Simulation summary

Calculations on Ca5Bi6O8Cl12 (Immm, No. 71) with r²SCAN yield a mean Bader charge (Ca) of 1.61 e, a mean Bader charge (Bi) of 1.92 e, a mean Bader charge (O) of -1.27 e and a mean Bader charge (Cl) of -0.79 e.
Calculations on the Ce-Ru-In compound CeRuIn (C2/m, No. 12) with r²SCAN yield a mean Bader charge (Ce) of 1.15 e, a mean Bader charge (Ru) of -0.93 e and a mean Bader charge (In) of -0.23 e.
Calculations on the rubidium rhodium fluoride RbRhF4 (C2/c, No. 15) with r²SCAN yield a mean Bader charge (Rb) of 0.92 e, a mean Bader charge (Rh) of 1.69 e and a mean Bader charge (F) of -0.65 e.
Calculations on Cs2ReClF6 (C2/m, No. 12) with r²SCAN yield a mean Bader charge (Cs) of 0.92 e, a mean Bader charge (Re) of 2.91 e, a mean Bader charge (Cl) of -0.85 e and a mean Bader charge (F) of -0.65 e.
With r²SCAN, we obtain for the barium titanium niobium oxide BaTi3Nb4O17 (Cmcm, No. 63) a mean Bader charge (Ba) of 1.70 e, a mean Bader charge (Ti) of 2.36 e, a mean Bader charge (Nb) of 2.90 e and a mean Bader charge (O) of -1.20 e.
With r²SCAN+rVV10, we obtain for the cesium dysprosium uranium sulfide Cs2Dy2US6 (C2/m, No. 12) a mean Bader charge (Cs) of 0.82 e, a mean Bader charge (Dy) of 1.96 e, a mean Bader charge (U) of 2.14 e and a mean Bader charge (S) of -1.28 e.
Calculations on the Hf-Mn-Pt compound HfMn2Pt8 (C2/m, No. 12) with r²SCAN yield a mean Bader charge (Hf) of 2.00 e, a mean Bader charge (Mn) of 1.03 e and a mean Bader charge (Pt) of -0.51 e.
Calculations on the titanium aluminum germanide Ti6Al2Ge (P-62m, No. 189) with r²SCAN yield a mean Bader charge (Ti) of 0.85 e, a mean Bader charge (Al) of -1.53 e and a mean Bader charge (Ge) of -2.05 e.
With r²SCAN, we obtain for Ga9As8N (P1, No. 1) a mean Bader charge (Ga) of 0.85 e, a mean Bader charge (As) of -0.77 e and a mean Bader charge (N) of -1.50 e.
Calculations on the Zr-Au-Zn compound ZrAu2Zn2 (Cmcm, No. 63) with r²SCAN yield a mean Bader charge (Zr) of 1.70 e, a mean Bader charge (Au) of -1.02 e and a mean Bader charge (Zn) of 0.17 e.
Calculations on the Pd-Cu-Ga compound PdCu2Ga8 (C2/m, No. 12) with r²SCAN yield a mean Bader charge (Pd) of -0.79 e, a mean Bader charge (Cu) of -0.36 e and a mean Bader charge (Ga) of 0.19 e.
With r²SCAN+rVV10, we obtain for the calcium lanthanum telluride Ca4LaTe5 (I4/mmm, No. 139) a mean Bader charge (Ca) of 1.47 e, a mean Bader charge (La) of 1.54 e and a mean Bader charge (Te) of -1.48 e.
Calculations on the Ce-Ni compound CeNi (Cmcm, No. 63) with r²SCAN yield a mean Bader charge (Ce) of 1.09 e and a mean Bader charge (Ni) of -1.09 e.
With r²SCAN, we obtain for LaInO3 (P63cm) a mean Bader charge (La) of 2.16 e, a mean Bader charge (In) of 1.88 e and a mean Bader charge (O) of -1.35 e.
Calculations on Sc8CN3S4 (R-3m, No. 166) with r²SCAN yield a mean Bader charge (Sc) of 1.74 e, a mean Bader charge (C) of -2.24 e, a mean Bader charge (N) of -1.98 e and a mean Bader charge (S) of -1.44 e.
Calculations on C17H13ClCuN4O4 (P-1, No. 2) with r²SCAN+rVV10 yield a mean Bader charge (Cu) of 1.13 e, a mean Bader charge (C) of 0.28 e, a mean Bader charge (O) of -0.85 e, a mean Bader charge (N) of -0.91 e, a mean Bader charge (H) of 0.14 e and a mean Bader charge (Cl) of -0.74 e.
With r²SCAN, we obtain for the lead zirconium oxide PbZr2O2 (I4/mmm, No. 139) a mean Bader charge (Pb) of -1.32 e, a mean Bader charge (Zr) of 2.04 e and a mean Bader charge (O) of -1.37 e.
With r²SCAN, we obtain for the zirconium palladium silicide Zr2PdSi2 (C2/m, No. 12) a mean Bader charge (Zr) of 1.44 e, a mean Bader charge (Pd) of -1.12 e and a mean Bader charge (Si) of -0.88 e.
Calculations on the lithium strontium cadmium chloride Li2SrCdCl6 (C2/c, No. 15) with r²SCAN+rVV10 yield a mean Bader charge (Li) of 0.90 e, a mean Bader charge (Sr) of 1.63 e, a mean Bader charge (Cd) of 1.24 e and a mean Bader charge (Cl) of -0.78 e.
Calculations on the barium osmium fluoride BaOs2F12 (P-1, No. 2) with r²SCAN+rVV10 yield a mean Bader charge (Ba) of 1.79 e, a mean Bader charge (Os) of 2.75 e and a mean Bader charge (F) of -0.61 e.
With r²SCAN, we obtain for the erbium silicide Er5Si4 (Pnma, No. 62) a mean Bader charge (Er) of 1.43 e and a mean Bader charge (Si) of -1.79 e.
Calculations on the nickel platinum phosphide NiPtP (P2_1/m, No. 11) with r²SCAN yield a mean Bader charge (Ni) of 0.27 e, a mean Bader charge (Pt) of -0.26 e and a mean Bader charge (P) of -0.01 e.
Calculations on ErNiGa (Pnma) with r²SCAN yield a mean Bader charge (Er) of 1.52 e, a mean Bader charge (Ni) of -0.99 e and a mean Bader charge (Ga) of -0.53 e.
Calculations on the Mg-Pd-Al-Sn compound Mg3PdAl3Sn2 (P-62m, No. 189) with r²SCAN yield a mean Bader charge (Mg) of 1.57 e, a mean Bader charge (Pd) of -3.70 e, a mean Bader charge (Al) of 1.16 e and a mean Bader charge (Sn) of -2.25 e.